MACE-MPA-0 (machine-learned potential) predicts that U2PN2 (I4/mmm) (remark: without LO-TO splitting) has a top zone-centre optical mode of 452 cm⁻¹. PBEsol gives In2GaAlSe4 (indium gallium aluminum selenide) (I-4) a computed minimum direct energy gap of 1.482 eV.